orthorhombic Nb2Ni (#69) (Fmmm ordering) was studied in DFT-r2SCAN, where its a-axis length equals 3.557 Å, its unit cell dimension b equals 4.191 Å, its c equals 12.38 Å, its crystal density equals 8.796 g/cm³ and its avg. NN distance rNN equals 2.609 Å.

Within DFT-PBEsol, CoAg (R-3m) (+1.6% biaxial strain in the (0001) plane) is found to have an a-axis length of 2.714 Å, a c of 13.16 Å, a crystal density of 9.902 g/cm³, an avg. NN distance rNN of 2.695 Å, a smallest first-neighbour distance of cobalt of 2.695 Å and a maximum first-shell bond length around cobalt of 2.714 Å.